First-principles data

r²SCAN predicts that Co7Ti4Ge (P-3m1, no. 164) has a bulk modulus K of 175 GPa.

r²SCAN gives InBaI3 (P63/m, no. 176) a density of 5.24 g/cm³, an energy relative to competing phases of 1 meV atom⁻¹ and a cohesive energy of 3.11 eV per atom.